Simulation summary

As measured, Mg2Si (antifluorite, Fm-3m) at ambient pressure has a band gap of 0.77 eV (0 K). Calculations on anticotunnite Mg₂Si (at 4 gigapascals) with r²SCAN+rVV10 yield a theoretical Eg of 0.00 eV.

Calculations on InPt₂La₂ in P4/mbm, No. 127 with r²SCAN yield a theoretical Eg of 0.00 eV.

Calculations on NaClF in I4/mmm, No. 139 (+1.6% biaxial (110) strain at constant perpendicular cell length) with SCAN0 yield a theoretical Eg of 4.60 eV.

Calculations on MnLi₂GeSe₄ in I4̄2m, No. 121 (collinear up-up-down state) with HSE06 yield a theoretical Eg of 2.32 eV.

Calculations on In₃VO₆ in R3, No. 146 (ferromagnetic (101̄1) planes stacked antiferromagnetically) with mBEEF (remark: doubtful: the run may have ended in a false, metastable or unconverged electronic or spin state) yield a theoretical Eg of 0.00 eV.

Calculations on Nb5AlC2 in P-6m2 (on the lattice of Zr5AlC2) with vdW-DF2 yield a theoretical Eg of 0.00 eV.

As measured, unstrained SiC (33R, R3m) has a band gap of 3.0 eV (4.2 K). Calculations on 33R-SiC in R3m (-2.4% biaxial strain in the (10-10) plane) with HSE06 yield a theoretical Eg of 2.73 eV.

Calculations on YTeF in P63/mmc with r²SCANh yield a theoretical Eg of 1.33 eV.

Calculations on HfTi3O8 in Immm (-0.8% uniaxial strain along [100]) with r²SCAN yield a theoretical Eg of 2.40 eV.

Calculations on CuGe in Immm (on the lattice of CuSi) with HSE06 yield a theoretical Eg of 0.00 eV.

Calculations on CoTa₇ in Im3̄m, No. 229 with LDA yield a theoretical Eg of 0.00 eV.

As measured, Pd2USi2 (I4/mmm) has a band gap of 0 eV (ThCr2Si2 type, a metal, no gap). With r²SCAN-L, we obtain for Pd₂USi₂ in I4/mmm, No. 139 a theoretical Eg of 0.00 eV.

With DD-PBE0, we obtain for NaCdF3 in R3c (+2% uniaxial strain along [11-20], other dimensions held) a theoretical Eg of 8.29 eV.

With HSE06, we obtain for Pb2Sn2Se3Te in Amm2 a theoretical Eg of 0.52 eV.

With HSE06, we obtain for HgCdAg₄Br₈ in Amm2, No. 38 a theoretical Eg of 2.37 eV.

Calculations on Nb₂S₅ in Pnma, No. 62 with PBEsol yield a theoretical Eg of 0.70 eV.